Computed values

Task: estimate the r2SCAN result for intermetallic Mg₅Pt₆Zn (space group Cmmm).
Answer: (ρλ)_max (worst transport axis) 15.4 ×10⁻¹⁶ Ω m²

Task: estimate the r²SCAN+rVV10 result for Y₆GaTe₃Se₂ (space group C2/m).
Answer: (ρλ)_max (worst transport axis) 35.8 ×10⁻¹⁶ Ω m²

Q: What does r2SCAN give for intermetallic Mg₂PdAl₃ (space group R3̄m)?
A: The (ρλ)_max (worst transport axis) is 17.2 ×10⁻¹⁶ Ω m².

Task: estimate the r2SCAN result for La3AlSn (space group C2/m).
Answer: (ρλ)_max (worst transport axis) 79.7 ×10⁻¹⁶ Ω m² and current spin polarization 39 %

Task: estimate the r2SCAN result for La3Sc2S7 (space group Cm).
Answer: (ρλ)_max (worst transport axis) 468 ×10⁻¹⁶ Ω m²

Task: estimate the r2SCAN result for vanadium manganese silicide (V₂Mn₃Si) (space group Cmmm).
Answer: (ρλ)_max (worst transport axis) 26.4 ×10⁻¹⁶ Ω m² and current spin polarization 78 %

Q: What does r2SCAN give for intermetallic Ti₂Co₂Ga (space group Immm)?
A: The (ρλ)_max (worst transport axis) is 20.1 ×10⁻¹⁶ Ω m².

Task: estimate the r2SCAN result for Sc3AsTe2 (space group C2/c).
Answer: (ρλ)_max (worst transport axis) 31.9 ×10⁻¹⁶ Ω m²

Q: What does r2SCAN give for intermetallic Ca₂In₈Bi (space group P4/mmm)?
A: The (ρλ)_max (worst transport axis) is 15.8 ×10⁻¹⁶ Ω m².

Q: What does r2SCAN give for Sr2PdGa5 (space group Cmcm)?
A: The (ρλ)_max (worst transport axis) is 58.3 ×10⁻¹⁶ Ω m².

Task: estimate the r2SCAN result for calcium tantalum platinum germanide (Ca₂TaPt₄Ge₃) (space group P4̄m2).
Answer: (ρλ)_max (worst transport axis) 27.4 ×10⁻¹⁶ Ω m²

Q: What does r2SCAN give for intermetallic MgIn₁₄Sn (space group Amm2)?
A: The (ρλ)_max (worst transport axis) is 12.5 ×10⁻¹⁶ Ω m².

Task: estimate the r²SCAN+rVV10 result for germanium monoarsenide (space group R3m).
Answer: (ρλ)_max (worst transport axis) 932 ×10⁻¹⁶ Ω m²

Task: estimate the r²SCAN+rVV10 result for Sc₄SnSbTe₂ (space group P2/m).
Answer: (ρλ)_max (worst transport axis) 27.1 ×10⁻¹⁶ Ω m²

Task: estimate the r2SCAN result for calcium palladium gold boride (Ca₃Pd₉AuB₂) (space group P3̄m1).
Answer: (ρλ)_max (worst transport axis) 30.6 ×10⁻¹⁶ Ω m²

Q: What does r2SCAN give for Hf2ZrN2 (space group R-3m)?
A: The (ρλ)_max (worst transport axis) is 25.3 ×10⁻¹⁶ Ω m².

Task: estimate the r2SCAN result for intermetallic La₂Cu₃ (space group Cmce).
Answer: (ρλ)_max (worst transport axis) 22.4 ×10⁻¹⁶ Ω m²

Q: What does r2SCAN give for HfCrSi (space group P-62m)?
A: The (ρλ)_max (worst transport axis) is 77.0 ×10⁻¹⁶ Ω m² and the current spin polarization is 23 %.

Task: estimate the r2SCAN result for intermetallic Mn₂Rh₃Ga (space group Cmmm).
Answer: (ρλ)_max (worst transport axis) 55.0 ×10⁻¹⁶ Ω m²

Q: What does r2SCAN give for intermetallic ScGa₆ (space group P4/nbm)?
A: The (ρλ)_max (worst transport axis) is 35.9 ×10⁻¹⁶ Ω m².

Q: What does r2SCAN give for intermetallic Sc₄Ir₂Pd (space group R3̄m)?
A: The (ρλ)_max (worst transport axis) is 15.1 ×10⁻¹⁶ Ω m².

Task: estimate the r2SCAN result for hafnium zirconium silicide (HfZr₅Si₄) (space group P4/m).
Answer: (ρλ)_max (worst transport axis) 17.3 ×10⁻¹⁶ Ω m²

Q: What does r2SCAN give for intermetallic V₅Cr₄Au (space group P4/mmm)?
A: The (ρλ)_max (worst transport axis) is 17.2 ×10⁻¹⁶ Ω m² and the current spin polarization is 20 %.

Task: estimate the r2SCAN result for CrFePt2 (space group I-4m2).
Answer: (ρλ)_max (worst transport axis) 16.9 ×10⁻¹⁶ Ω m² and current spin polarization 24 %